Task: estimate the r²SCAN molecular dynamics result for the recoil ejection of SiF from the surface of F-modified H-Si(110) (originally one H on each top Si, 7.2 F/nm² in place of H) (T = 0 K, supercell area 1.25 nm², one trajectory following a 8.874 eV outward normal recoil of the whole SiF species, with its Si atom 1.33 Å deeper than the topmost atom and 3 Si–Si bonds to the surface).
Answer: magnetic moment within the SiF's atomic spheres (at 8.79 fs) 0.00 μB, magnetic moment within the SiF's atomic spheres (at 17.79 fs) 0.00 μB, magnetic moment within the SiF's atomic spheres (at 29.79 fs) 0.00 μB, magnetic moment within the SiF's atomic spheres (at 41.79 fs) 0.00 μB, magnetic moment within the SiF's atomic spheres (at 59.79 fs) 0.00 μB and magnetic moment within the SiF's atomic spheres (at 82.29 fs) 0.01 μB

Q: What does r²SCAN molecular dynamics give for the recoil ejection of SiF from the surface of β-Si3N4(0001) with 6.0 NH2 and 6.0 NH per nm², then modified (NH2 replaced by F: 0.7 per nm²) (kick along the outward normal to the group SiF as a whole, which has 3 Si-N bonds to the surface and whose Si lies 2.32 Å below the highest atom, 1.50 nm² cell at 0 K, one trajectory after a recoil of 21.81 eV)?
A: The magnetic moment within the SiF's atomic spheres (at 62.81 fs) is 0.01 μB, the magnetic moment within the SiF's atomic spheres (at 82.31 fs) is 0.13 μB, the magnetic moment within the SiF's atomic spheres (at 110.78 fs) is 0.30 μB and the magnetic moment within the SiF's atomic spheres (at 145.65 fs) is 0.28 μB.